Computed values

| Formula | Space group | System | Functional | Remark | Result |
|---|---|---|---|---|---|
| L12 NbRu$_{3}$ | - | $\mathrm{Ir_{Ru}}$, substituted fraction x = 1/24 | PBEsol | - | near-Fermi-level density of states (DOS, window half-width ≈ 0.4 eV) 1.063 states/eV per atom |
| CdMgS$_{2}$ | P3m1 | neutral $\mathrm{V_{Mg}}$ (site 1 of 3), 48 atoms per supercell, pure elements as reference | PBEsol+D3 | doubtful: it includes the strain energy of another functional's geometry | E$_{f}$ 6.1 eV |
| Br$_{2}$Cl$_{2}$Na$_{2}$Zn | Cmmm | - | r2SCAN | - | mean atomic volume 25 Å^3/atom |
| C$_{4}$Hf$_{4}$NZr | R3m | neutral $\mathrm{Hf_{Zr}}$, 40 atoms per supercell | SOGGA | - | near-Fermi-level density of states (DOS, window half-width ≈ 0.4 eV) 0.156 states/eV per atom |